DFT results

reaction [TaF4(OH)2]⁻ + HF ⇌ [TaF5(OH)]⁻ + H2O in aqueous solution | LC-ωPBE-D3(BJ)/SMD//B3LYP-D4 with no outer waters (remark: not checked against measurements, and ωB97M-V/SMD's mean absolute error on binding constants is 8.1 log units) | log10 of the equilibrium constant at 25 °C 8.3
reaction [MoO3(OH)]⁻ + C6H8O7 ⇌ [MoO2(C6H6O7)(OH)]⁻ + H2O in aqueous solution, ligand, in any protonation state: citrate | r2SCAN-D4/SMD//B3LYP-D4 with 12 explicit outer waters (remark: not checked against measurements, and ωB97M-V/SMD's mean absolute error on binding constants is 1.8 log units) | log10 of the equilibrium constant at 25 °C 5.1
ligand-exchange reaction [VO2(H2O)4]⁺ + C2H2O4 → [VO(C2HO4)(OH)(H2O)2]⁺ + 2 H2O in aqueous solution, ligand, in any protonation state: oxalate | ωB97M-V/SMD//B3LYP-D4 with 12 explicit outer waters (remark: not checked against measurements, and ωB97M-V/SMD's mean absolute error on binding constants is 1.8 log units; a species often fell apart among outer waters) | log10 of the equilibrium constant at 25 °C -2.0 | standard Gibbs energy of reaction at 25 °C 11.7 kJ/mol
ligand exchange [Hf(OH)4(H2O)2] + CH3O3S⁻ + H⁺ → [Hf(CH3O3S)(OH)3(H2O)2] + H2O in water, ligand, in any protonation state: methanesulfonate | ωB97M-V/C-PCM//B3LYP-D4 with no outer waters and a literature proton hydration energy (remark: not checked against measurements, and ωB97M-V/SMD's mean absolute error on binding constants is 8.1 log units) | log10 of the equilibrium constant at 25 °C 7.6
[TaO(OH)3(H2O)2](aq) + C2H4O2(aq) = [Ta(C2H3O2)(OH)4(H2O)](aq) + H2O, ligand, in any protonation state: acetate | ωB97M-V/SMD//B3LYP-D4 with 12 explicit outer waters (remark: not checked against measurements, and ωB97M-V/SMD's mean absolute error on binding constants is 1.8 log units) | log10 of the equilibrium constant at 25 °C 1.9 | standard Gibbs energy of reaction at 25 °C -11.1 kJ/mol
conversion of [ReO3(OH)(H2O)] to [ReO3(H3SiO4)(H2O)2] by uptake of one H4SiO4 molecule in water, ligand, in any protonation state: silicate | ωB97M-V/SMD//B3LYP-D4 with no outer waters (remark: not checked against measurements, and ωB97M-V/SMD's mean absolute error on binding constants is 8.1 log units) | log10 of the equilibrium constant at 25 °C -3.5 | standard Gibbs energy of reaction at 25 °C 20.0 kJ/mol
reaction [MoO4]²⁻ + C6H5NO2 ⇌ [MoO3(C6H4NO2)(OH)]²⁻ in aqueous solution, ligand, in any protonation state: picolinate | DLPNO-CCSD(T)/CBS//B3LYP-D4 plus ωB97M-V/SMD solvation with no outer waters (remark: not checked against measurements, and ωB97M-V/SMD's mean absolute error on binding constants is 8.1 log units) | log10 of the equilibrium constant at 25 °C 0.5
aqueous-phase ligand substitution step [TiO(H2O)5]²⁺ + NH3 ⇄ [TiO(NH3)(H2O)4]²⁺ + H2O | ωB97M-V/SMD//B3LYP-D4 with no outer waters (remark: not checked against measurements, and ωB97M-V/SMD's mean absolute error on binding constants is 8.1 log units) | log10 of the equilibrium constant at 25 °C 5.3 | standard Gibbs energy of reaction at 25 °C -30.4 kJ/mol
ligand exchange [Hf(OH)4(H2O)2] + NCS⁻ + H⁺ → [Hf(NCS)(OH)3(H2O)2] + H2O in water, ligand, in any protonation state: thiocyanate | PBE0-D3(BJ)/SMD//B3LYP-D4 with no outer waters and a literature proton hydration energy (remark: not checked against measurements, and ωB97M-V/SMD's mean absolute error on binding constants is 8.1 log units) | log10 of the equilibrium constant at 25 °C 11.9
ligand exchange between [MoO4]²⁻ and C2H2O4 in water (yielding [MoO3(C2O4)]²⁻ + H2O), ligand, in any protonation state: oxalate | r2SCAN-D4/SMD//B3LYP-D4 with no outer waters (remark: not checked against measurements, and ωB97M-V/SMD's mean absolute error on binding constants is 8.1 log units) | log10 of the equilibrium constant at 25 °C 13.4
Ti(OH)4(H2O)2 + NH2OH = Ti(NH2O)(OH)3(H2O) + 2 H2O (aqueous), ligand, in any protonation state: hydroxylamine | r2SCAN-D4/SMD//B3LYP-D4 with no outer waters (remark: not checked against measurements, and ωB97M-V/SMD's mean absolute error on binding constants is 8.1 log units) | log10 of the equilibrium constant at 25 °C 8.3
the aqueous equilibrium [MoO4]²⁻ + C2H4O2 ⇌ [MoO3(C2H3O2)(OH)]²⁻, ligand, in any protonation state: acetate | ωB97M-V/C-PCM//B3LYP-D4 with no outer waters (remark: not checked against measurements, and ωB97M-V/SMD's mean absolute error on binding constants is 8.1 log units) | log10 of the equilibrium constant at 25 °C -0.5
reaction [WO4]²⁻ + C3H4O4 ⇌ [WO2(C3H2O4)(OH)2]²⁻ in aqueous solution, ligand, in any protonation state: malonate | r2SCAN-D4/SMD//B3LYP-D4 with no outer waters (remark: not checked against measurements, and ωB97M-V/SMD's mean absolute error on binding constants is 8.1 log units) | log10 of the equilibrium constant at 25 °C 9.2
the aqueous equilibrium [NbO(OH)3(H2O)2] + H3PO4 ⇌ [NbO(H2PO4)(OH)2(H2O)2] + H2O, ligand, in any protonation state: phosphate | PBE0-D3(BJ)/SMD//B3LYP-D4 with no outer waters (remark: not checked against measurements, and ωB97M-V/SMD's mean absolute error on binding constants is 8.1 log units) | log10 of the equilibrium constant at 25 °C 6.9
ligand exchange [TaO(OH)3(H2O)2] + HSO4⁻ + H⁺ → [Ta(SO4)(OH)3(H2O)2] + H2O in water, ligand, in any protonation state: sulfate | r2SCAN-D4/SMD//B3LYP-D4 with no outer waters and a literature proton hydration energy (remark: not checked against measurements, and ωB97M-V/SMD's mean absolute error on binding constants is 8.1 log units) | log10 of the equilibrium constant at 25 °C 7.8
reaction [Si(C2H4NO2)(OH)4]⁻ + C2H5NO2 ⇌ [Si(C2H4NO2)2(OH)3]⁻ + H2O in aqueous solution, ligand, in any protonation state: glycinate | ωB97M-V/SMD//B3LYP-D4 with 12 explicit outer waters (remark: not checked against measurements, and ωB97M-V/SMD's mean absolute error on binding constants is 1.8 log units) | log10 of the equilibrium constant at 25 °C -4.8 | standard Gibbs energy of reaction at 25 °C 27.5 kJ/mol
[Si(OH)4](aq) + C4H6O6(aq) = [Si(C4H5O6)(OH)3](aq) + H2O, ligand, in any protonation state: L-tartrate | ωB97M-V/C-PCM//B3LYP-D4 with no outer waters (remark: not checked against measurements, and ωB97M-V/SMD's mean absolute error on binding constants is 8.1 log units) | log10 of the equilibrium constant at 25 °C -1.6
aqueous equilibrium [Sb(OH)4]⁻ + C2H2O4 ⇌ [Sb(C2O4)(OH)2]⁻ + 2 H2O, ligand, in any protonation state: oxalate | PBE0-D3(BJ)/SMD//B3LYP-D4 with 12 explicit outer waters (remark: not checked against measurements, and ωB97M-V/SMD's mean absolute error on binding constants is 1.8 log units) | log10 of the equilibrium constant at 25 °C 15.6
aqueous equilibrium [TaO(OH)4(H2O)]⁻ + C6H8O7 ⇌ [Ta(C6H5O7)(OH)3]⁻ + 3 H2O, ligand, in any protonation state: citrate | ωB97M-V/C-PCM//B3LYP-D4 with no outer waters (remark: not checked against measurements, and ωB97M-V/SMD's mean absolute error on binding constants is 8.1 log units) | log10 of the equilibrium constant at 25 °C 22.8
reaction [TeO(HO2)(OH)4]⁻ + H2O2 ⇌ [TeO(HO2)2(OH)3]⁻ + H2O in aqueous solution, ligand, in any protonation state: peroxide | PBE0-D3(BJ)/SMD//B3LYP-D4 with no outer waters (remark: not checked against measurements, and ωB97M-V/SMD's mean absolute error on binding constants is 8.1 log units) | log10 of the equilibrium constant at 25 °C 0.0
reaction [NbO(OH)4(H2O)]⁻ + H4SiO4 ⇌ [NbO(H3SiO4)(OH)3(H2O)]⁻ + H2O in aqueous solution, ligand, in any protonation state: silicate | r2SCAN-D4/SMD//B3LYP-D4 with 12 explicit outer waters (remark: not checked against measurements, and ωB97M-V/SMD's mean absolute error on binding constants is 1.8 log units) | log10 of the equilibrium constant at 25 °C 0.7
the aqueous equilibrium [Ge(C2H4NO2)(OH)3(H2O)] + C2H5NO2 ⇌ [Ge(C2H4NO2)2(OH)2] + 2 H2O, ligand, in any protonation state: glycinate | r2SCAN-D4/SMD//B3LYP-D4 with no outer waters (remark: not checked against measurements, and ωB97M-V/SMD's mean absolute error on binding constants is 8.1 log units) | log10 of the equilibrium constant at 25 °C 7.2
the aqueous equilibrium [SiF3(OH)(H2O)2] + HF ⇌ [SiF4(H2O)2] + H2O | PBE0-D3(BJ)/SMD//B3LYP-D4 with 12 explicit outer waters (remark: not checked against measurements, and ωB97M-V/SMD's mean absolute error on binding constants is 1.8 log units) | log10 of the equilibrium constant at 25 °C 5.7
reaction [MoO3(C2H4NO2)(H2O)]⁻ + C2H5NO2 ⇌ [MoO3(C2H4NO2)(C2H5NO2)]⁻ + H2O in aqueous solution, ligand, in any protonation state: glycinate | r2SCAN-D4/SMD//B3LYP-D4 with 12 explicit outer waters (remark: not checked against measurements, and ωB97M-V/SMD's mean absolute error on binding constants is 1.8 log units) | log10 of the equilibrium constant at 25 °C -1.0
ligand exchange between [GeF4(OH)2]²⁻ and HF in water (yielding [GeF5(OH)]²⁻ + H2O) | PBE0-D3(BJ)/SMD//B3LYP-D4 with no outer waters (remark: not checked against measurements, and ωB97M-V/SMD's mean absolute error on binding constants is 8.1 log units) | log10 of the equilibrium constant at 25 °C 9.4
[WO2F(OH)(H2O)2](aq) + HF(aq) = [WO2F2(H2O)2](aq) + H2O | r2SCAN-D4/SMD//B3LYP-D4 with 12 explicit outer waters (remark: not checked against measurements, and ωB97M-V/SMD's mean absolute error on binding constants is 1.8 log units) | log10 of the equilibrium constant at 25 °C 3.3
aqueous equilibrium [NbO(OH)4(H2O)]⁻ + C3H4O4 ⇌ [NbO(C3H2O4)(OH)2(H2O)]⁻ + 2 H2O, ligand, in any protonation state: malonate | r2SCAN-D4/SMD//B3LYP-D4 with no outer waters (remark: not checked against measurements, and ωB97M-V/SMD's mean absolute error on binding constants is 8.1 log units) | log10 of the equilibrium constant at 25 °C 12.9
the aqueous equilibrium [NbOF(OH)2(H2O)2] + HF ⇌ [NbOF2(OH)(H2O)2] + H2O | DLPNO-CCSD(T)/CBS//B3LYP-D4 plus ωB97M-V/SMD solvation with no outer waters (remark: not checked against measurements, and ωB97M-V/SMD's mean absolute error on binding constants is 8.1 log units) | log10 of the equilibrium constant at 25 °C 8.0
[MoO2(OH)2(H2O)](aq) + C2H5NO2(aq) = [MoO2(C2H4NO2)(OH)(H2O)](aq) + H2O, ligand, in any protonation state: acetohydroxamate | DLPNO-CCSD(T)/CBS//B3LYP-D4 plus ωB97M-V/SMD solvation with no outer waters (remark: not checked against measurements, and ωB97M-V/SMD's mean absolute error on binding constants is 8.1 log units) | log10 of the equilibrium constant at 25 °C 8.5
[Ta(HPO4)(OH)3(H2O)2](aq) + H3PO4(aq) = [Ta(H2PO4)2(OH)3(H2O)](aq) + H2O, ligand, in any protonation state: phosphate | ωB97M-V/C-PCM//B3LYP-D4 with no outer waters (remark: not checked against measurements, and ωB97M-V/SMD's mean absolute error on binding constants is 8.1 log units) | log10 of the equilibrium constant at 25 °C 10.7
ligand exchange between [SiO2(OH)2]²⁻ and C6H6O in water (yielding [SiO2(C6H5O)(OH)]²⁻ + H2O), ligand, in any protonation state: phenolate | LC-ωPBE-D3(BJ)/SMD//B3LYP-D4 with no outer waters (remark: not checked against measurements, and ωB97M-V/SMD's mean absolute error on binding constants is 8.1 log units) | log10 of the equilibrium constant at 25 °C -1.2
the aqueous equilibrium [SiO2F2]²⁻ + HF + H2O ⇌ [SiF3(OH)3]²⁻ | r2SCAN-D4/SMD//B3LYP-D4 with no outer waters (remark: not checked against measurements, and ωB97M-V/SMD's mean absolute error on binding constants is 8.1 log units) | log10 of the equilibrium constant at 25 °C 12.2